{"formula": "ordered MoS₀.₅SeTe₀.₅", "sg": "P3m1, trigonal", "xc": "hybrid DFT (HSE06)", "theoretical widest band gap in the vicinity of the Fermi level [eV]": 0.840, "theoretical HOMO-LUMO gap [eV]": 0.840}
{"formula": "Cd₄Hg₂SeTe₅", "sg": "P3m1, trigonal", "case": "neutral Cd_Hg defect (next to 1 Se and 3 Te), 36-atom cell", "xc": "hybrid DFT (HSE06)", "theoretical widest band gap in the vicinity of the Fermi level [eV]": 0.769, "theoretical HOMO-LUMO gap [eV]": 0.769}